Simulation summary

With r²SCAN+rVV10, we obtain for Na3Al16Ge2 (space group Cmmm) an E_form of -0.03 eV atom⁻¹.
Calculations on Na3SiTe3 (space group P2_1/c) with r²SCAN+rVV10 yield an E_form of -0.81 eV atom⁻¹.
With HSEsol, we obtain for SmZnAsO (space group R-3m) an E_form of -1.98 eV atom⁻¹.
With HSEsol, we obtain for SrCa2F6 (space group P-3m1) an E_form of -4.11 eV atom⁻¹.
With r2SCAN meta-GGA, we obtain for Tl4Ba3V2O8TeBr2 (space group P-3m1) an E_form of -2.21 eV atom⁻¹.
Calculations on TlGaO3 (space group P6_3/mmc) with HSE06 hybrid DFT yield an E_form of -1.24 eV atom⁻¹.
With r2SCAN meta-GGA, we obtain for B2 PdAl (space group Pm-3m) an E_form of -0.89 eV atom⁻¹. When PdAl (phase not stated) is measured, the formation enthalpy is -0.95 eV/atom.
With r²SCAN+U+rVV10, we obtain for Ni(NO3)2 (space group Pa-3) an E_form of -0.58 eV atom⁻¹. In experiments on Ni(NO3)2 (phase not stated), the formation enthalpy is -102.2 kcal/mol, or -0.4924 eV/atom (298 K).
Calculations on Ba2SF2 (space group P-3m1) with r²SCAN+rVV10 yield an E_form of -3.50 eV atom⁻¹.
With r2SCAN meta-GGA, we obtain for Sc2InN (space group P6_3/mmc) an E_form of -1.33 eV atom⁻¹.
With r2SCAN meta-GGA, we obtain for SnGe2Si (space group Cmcm) an E_form of 0.06 eV atom⁻¹.
Calculations on LuGe (space group P-62m) with r2SCAN meta-GGA yield an E_form of -0.85 eV atom⁻¹.
Calculations on NdSiC6 (space group P6/mmm) with r²SCAN+rVV10 yield an E_form of -0.19 eV atom⁻¹.
Calculations on Ta15CuC8 (space group P3m1) (NSP calculation) with r2SCAN meta-GGA yield an E_form of -0.56 eV atom⁻¹.
With r2SCAN meta-GGA, we obtain for Ir4B3 (space group Immm) an E_form of -0.02 eV atom⁻¹.
Calculations on TmPt (space group P6_3/mmc) with r2SCAN meta-GGA yield an E_form of -1.41 eV atom⁻¹. Experimentally, TmPt (phase not stated) has a formation enthalpy of -242 kJ/mol (298 K, high temperature calorimetry).
With r²SCAN+D4, we obtain for Ge2AsTe3Cl (space group R-3m) an E_form of -0.16 eV atom⁻¹.
With HSEsol, we obtain for RbK2TmV2O8 (space group P-3m1) an E_form of -2.73 eV atom⁻¹.
Calculations on zincblende LaN with r2SCAN meta-GGA yield an E_form of -1.44 eV atom⁻¹. In experiments on LaN (Fm-3m), the formation enthalpy is -71.5 kcal/mol, or -1.55 eV/atom (298 K).
Calculations on Hf(BH4)2F2 (space group Fmm2) with r²SCAN+rVV10 yield an E_form of -0.93 eV atom⁻¹.
Calculations on Hf6InN (space group R-3) with r2SCAN meta-GGA yield an E_form of -0.55 eV atom⁻¹.
With r²SCAN+rVV10, we obtain for GaAlS3 (space group Pnma) an E_form of -1.04 eV atom⁻¹.
With HSEsol, we obtain for Mg13GaTe7Se7 (space group R3) an E_form of -1.10 eV atom⁻¹.
With r²SCAN+rVV10, we obtain for HgS8 (space group P1) (NSP calculation) an E_form of 0.09 eV atom⁻¹.